DFT results

LDA gives trigonal TiAu₂F₆ (P3̄1m, trigonal) (remark: doubtful) a mh* (harmonic average over directions) of 2.522 m₀.

r2SCAN+D3(BJ) predicts that rhombohedral AlInZn₃Se₆ (R3, rhombohedral) has a mh* (harmonic average over directions) of 0.542 m₀.

SCAN+rVV10 gives monoclinic SiO₂ (Cc, monoclinic) (+0.75% biaxial strain in the (001) plane) (remark: doubtful) a mh* (harmonic average over directions) of 2.465 m₀.

LDA gives orthorhombic Br₃F (Cmc2₁, orthorhombic) (at 4 GPa) a mh* (harmonic average over directions) of 1.470 m₀.